DFT results

According to HSE06 (partly with r²SCAN force constants) + T-matrix and Boltzmann transport, cerium at the zinc position (CeZn) in wurtzite OZn (N_defect = 1e20 cm^-3, charge state +2, free-carrier scattering omitted) (remark: the same calculation in r2SCAN missed its lab check on dopants that give free carriers; the defect's scattering is probably a little low; the longest shear waves are probably too slow) has a mean phonon-defect scattering rate (0.5 THz) of 0.80 ns⁻¹ and a mean phonon-defect scattering rate (1 THz) of 19 ns⁻¹.
At the HSE06 (partly with r²SCAN force constants) + T-matrix and Boltzmann transport level, cadmium at the carbon position (CdC) in 4H-CSi (P63mc) (polytype 4H, site C(h), charge state 0, 2 unpaired e⁻, defect conc. 1E20/cm³) (remark: the same calculation in r2SCAN missed its lab check; leaves out scattering by the defect's spin or reorientation; from a small supercell, whose images affect the defect strongly) shows a mean phonon-defect scattering rate (2 THz) of 5.2 ns⁻¹, a mean phonon-defect scattering rate (3 THz) of 590 ns⁻¹, a mean phonon-defect scattering rate (4 THz) of 70 ns⁻¹, a mean phonon-defect scattering rate (6 THz) of 120 ns⁻¹, a mean phonon-defect scattering rate (8 THz) of 190 ns⁻¹ and a mean phonon-defect scattering rate (12 THz) of 160 ns⁻¹.
At the PBEsol (partly with r²SCAN force constants) + T-matrix and Boltzmann transport level, silicon at the oxygen position (SiO) in monoclinic Ga2O3 (3-coordinated O site next to two Ga_tet, uncharged, Si off-site in the optimized geometry, [defect] = 1x10^20 cm^-3) (remark: the same calculation in r2SCAN missed its lab check) shows a mean phonon-defect scattering rate (1.5 THz) of 4.1 ns⁻¹, a mean phonon-defect scattering rate (2 THz) of 25 ns⁻¹, a mean phonon-defect scattering rate (3 THz) of 130 ns⁻¹, a mean phonon-defect scattering rate (4 THz) of 120 ns⁻¹ and a mean phonon-defect scattering rate (6 THz) of 130 ns⁻¹.
According to r²SCAN + T-matrix and Boltzmann transport, a chromium interstitial (Cr_i) in Ge-I (q = +1, S = 5/2, without phonon–carrier scattering, n_def = 1×10²⁰ cm⁻³) (remark: this method missed its lab check on dopants that give free carriers; leaves out scattering by the defect's spin or reorientation) has a mean phonon-defect scattering rate (0.5 THz) of 0.032 ns⁻¹, a mean phonon-defect scattering rate (1 THz) of 0.81 ns⁻¹, a mean phonon-defect scattering rate (1.5 THz) of 19 ns⁻¹, a mean phonon-defect scattering rate (2 THz) of 82 ns⁻¹, a mean phonon-defect scattering rate (3 THz) of 38 ns⁻¹ and a mean phonon-defect scattering rate (4 THz) of 100 ns⁻¹.